DFT results

Within rVV10, an ultrathin sheet of rhombohedral S8 Ta1 Zr3 (space group No. 166) (2 ML) is found to have an electronic density of states near the Fermi level (within about 0.2 eV) of 0.376 states/eV per atom.